Simulation summary

Compound & System & Functional & Remark & Isotropic hyperfine constant a(²⁹Si) [MHz] & A$_{dip}$(²⁹Si) (A∥ = A$_{iso}$ + 2A_dip) [MHz] \\
\hline
4H-SiC & Cl$_\text{C}$–C$_\text{Si}$ complex, 4H polytype, charge 0, spin 1/2, on the hexagonal site of C and the quasi-cubic site of Si, about Cs symmetry, nucleus: Si with 3 C at 1.83 Å, 1 Cl at 2.51 Å and 2 Si at 2.64 to 2.65 Å, with the most spin & r²SCAN on HSE06 geometries & the isotropic part lacks core polarization & -148 & -45.1 \\